GaN, Ca on the Ga site neighboring the H interstitial, charge +1, spin 1/2, about C1 symmetry, nucleus: Ga with 4 N at 1.93 to 1.95 Å, 4.69 Å from the atom with the most spin
functional: r²SCAN on HSE06 geometries
remark: the sign means little, as η is near 1
quadrupole coupling eQVzz/h of ⁶⁹Ga: -5.03 MHz